Formula, Space group, Functional, Remark, Calculated energy gap [eV], expt.
Rb2KInH6, "Fm-3m, #225", HSE06, -, 2.93, -
PtPuBr6, "C2/m, #12", r²SCAN+rVV10, -, 0.64, -
Sb2Se3, R-3c, HSE06, -, 0.34, "Sb2Se3 (orthorhombic, Pnma): band gap = 1.2 eV (0 K, approximate)"
SrPdS2, "Cmcm, #63", r2SCAN, -, 0.55, -
ordered FeCoNiGa0.5Al0.5, "P-4m2, #115", HSE06, -, 0.00, -
BaVMo2O8, "P-3m1, #164", HSE06, -, 1.74, -
C14H12F3NO4, P-1, HSE06, -, 3.23, -
Bi3O3S, "R-3, #148", HSE06, -, 0.00, -
Er2OBr3, "C2/m, #12", HSE06, 4f levels left out, 1.53, -
Ag4Au4Al, "I4/mmm, #139", r2SCAN, -, 0.00, -
Co2RhPt3, "Cmmm, #65", r2SCAN, -, 0.00, -
Si2(CN2)N2, "Aea2, #41", GW (G0W0@r²SCAN), -, 7.20, -
C11H9Cl2NO2, "P-1, #2", HSE06, -, 3.85, -
Zn2InO2(PO4), "C2/c, #15", r2SCAN, -, 2.80, -
CaLa2Pd4Sb3, "P-4m2, #115", r2SCAN, -, 0.00, -
Cs2TlIrBr6, "Fm-3m, #225", r²SCAN+rVV10, -, 1.76, -
Rh2NiSb, "I4/mmm, #139", r2SCAN, -, 0.00, -
BaSrBiNbO6, P222, HSE06, -, 3.39, -
Mg2Co3As, "R-3m, #166", r2SCAN, -, 0.00, -
mozartite CaMnSiO4(OH), -, HSE06, -, 2.91, -
Y3CuSnSe7, P63, r2SCAN, -, 1.37, -
AuP10, "P-1, #2", HSE06, -, 1.52, -
RaSrAs6, "Cm, #8", HSE06, -, 0.08, -
Ba9Ta2(N3)N9, "P-1, #2", r2SCAN, -, 1.53, -